monoclinic hafnia (space group P21/c), lithium incorporated on the hafnium sublattice, charge -2, spin 1/2, about C1 symmetry, nucleus: O with 1 Li at 1.93 Å and 2 Hf at 1.95 to 2.02 Å, 2.81 Å from the atom with the most spin; HSE06 (remark: this charge is never the stable one); principal ¹⁷O hyperfine value (smallest in size): -1.87 MHz; principal ¹⁷O hyperfine value (middle in size): -1.90 MHz; principal ¹⁷O hyperfine value (largest in size): -11.1 MHz; core-polarization part of the isotropic ¹⁷O hyperfine coupling: 2.29 MHz
α-quartz silicon dioxide, gold incorporated on the silicon sublattice, charge 0, spin 1/2, about C1 symmetry, nucleus: O with 2 Si at 1.61 to 1.63 Å, 2.46 Å from the atom with the most spin; HSE06; principal ¹⁷O hyperfine value (smallest in size): 6.45 MHz; principal ¹⁷O hyperfine value (middle in size): 6.51 MHz; principal ¹⁷O hyperfine value (largest in size): -13.9 MHz; core-polarization part of the isotropic ¹⁷O hyperfine coupling: 5.60 MHz
HfZrO4 (HZO) (space group Pc), oxygen–hafnium divacancy (V_{O}–V_{Hf}), polar orthorhombic phase, Hf and Zr in alternate (001) planes, charge -3, spin 1/2, on the O site with 2 Hf and 1 Zr at a mean 2.11 Å, about C1 symmetry, nucleus: O with 2 Hf at 2.10 to 2.32 Å and 2 Zr at 2.14 to 2.25 Å, 2.25 Å from the atom with the most spin; HSE06; principal ¹⁷O hyperfine value (smallest in size): -11.5 MHz; principal ¹⁷O hyperfine value (middle in size): -11.8 MHz; principal ¹⁷O hyperfine value (largest in size): -25.8 MHz; core-polarization part of the isotropic ¹⁷O hyperfine coupling: 2.75 MHz
zincite (zinc(II) oxide), vacancy-copper pair (V_{Zn}–Cu_{Zn}), charge +1, spin 2, about C1 symmetry, nucleus: O with 1 Cu at 1.82 Å and 2 Zn at 1.95 Å, 1.82 Å from the atom with the most spin; HSE06 (remark: the ground state is unsure; sensitive to the k-mesh); principal ¹⁷O hyperfine value (smallest in size): 3.02 MHz; principal ¹⁷O hyperfine value (middle in size): 7.87 MHz; principal ¹⁷O hyperfine value (largest in size): -37.3 MHz; core-polarization part of the isotropic ¹⁷O hyperfine coupling: 14.6 MHz
corundum (aluminum oxide), nitrogen incorporated on the oxygen sublattice, charge +2, spin 1/2, about C1 symmetry, nucleus: O with 4 Al at 1.88 to 2.08 Å, 2.52 Å from the atom with the most spin; HSE06; principal ¹⁷O hyperfine value (smallest in size): 0.78 MHz; principal ¹⁷O hyperfine value (middle in size): 0.95 MHz; principal ¹⁷O hyperfine value (largest in size): -23.1 MHz; core-polarization part of the isotropic ¹⁷O hyperfine coupling: 6.30 MHz
monoclinic zirconium dioxide, zirconium vacancy, charge -1, spin 1/2, about C1 symmetry, nucleus: O with 1 O at 1.31 Å and 1 Zr at 2.75 Å, part of the defect and with the most spin; HSE06 (remark: the state is in doubt); principal ¹⁷O hyperfine value (smallest in size): 55.3 MHz; principal ¹⁷O hyperfine value (middle in size): 59.4 MHz; principal ¹⁷O hyperfine value (largest in size): -268 MHz; core-polarization part of the isotropic ¹⁷O hyperfine coupling: 90.8 MHz